{"formula": "amorphous HfO2 film surface with an areal OH density of 6.7/nm²", "case": "reaction O-H* + HfCpCl3 → O-HfCl3* + CpH (HfCpCl3 = trichloro(cyclopentadienyl)hafnium) at a full inhibitor layer of butanethiol (bound by BuSH + OH* → C4H9S* + H2O; 3.3 per nm²), less one molecule per cell,, A = 1.19 nm², P = 10 Pa", "xc": "transition-state theory on optB88-vdW//r2SCAN+rVV10", "remark": "not checked against measurements; one patch of a glass that a learned potential made; with estimated vibrations", "base-10 logarithm of the per-site net rate in s⁻¹ at 150 °C, assuming no competing reactions": -3.7, "base-10 logarithm of the per-site net rate in s⁻¹ at 250 °C, assuming no competing reactions": -0.6, "base-10 logarithm of the per-site net rate in s⁻¹ at 350 °C, assuming no competing reactions": -0.1}